r2SCAN gives C replacing La in A-La₂O₃ (charge +1, at a 4-fold site of O, 4-fold site of O and a 4-fold site of O, C1 symmetry, atom: the defect's C, with 3 O as neighbours) (remark: the structure may be metastable in r2SCAN) an on-site force constant along the stiffest axis (all other atoms fixed) of 61.6 eV/Å², an on-site force constant along the intermediate principal axis (all other atoms fixed) of 59.5 eV/Å² and a self-force constant along the softest principal axis with the rest of the lattice frozen of 24.8 eV/Å².